Computed values

LiMn3Cl8 [#12] by r2SCAN+U+rVV10 => states at the Fermi level 0.41 per eV per atom
Ta2Pt9Al [#123] by DFT (r2SCAN) => states at the Fermi level 0.54 per eV per atom
Ba5Ti4MoO15 [#65] by r2SCAN+U => states at the Fermi level 0.029 per eV per atom
Ag2Cr3TaS8 [#17] by DFT (r2SCAN) => states at the Fermi level 0.12 per eV per atom
ScCrTe4 [#74] by r2SCAN+rVV10 => states at the Fermi level 0.36 per eV per atom
V6AuAl5 [Immm] by DFT (r2SCAN) => states at the Fermi level 0.26 per eV per atom
La4Ga2C [#139] by DFT (r2SCAN) => states at the Fermi level 0.12 per eV per atom
In6Al7 [#166] by DFT (r2SCAN) => states at the Fermi level 0.39 per eV per atom